Calculated properties

r2SCAN+D3(BJ)-ATM run on monoclinic ordered BaSn0.5Ge0.5O3 (space group P2_1, no. 4) (remark: doubtful: it includes the strain energy of another functional's geometry) finished: mixing energy relative to BaGeO3 and BaSnO3 in the P212121 structure = 18.82 meV/atom